Simulation summary

HSE06 predicts that a neutral Rb interstitial in Rb₂OsF₂Cl₄ [C2/m, #12] (pure-element reservoirs, 36-atom supercell) (remark: doubtful: it includes the strain energy of another functional's geometry) has a defect formation energy of -0.31 eV.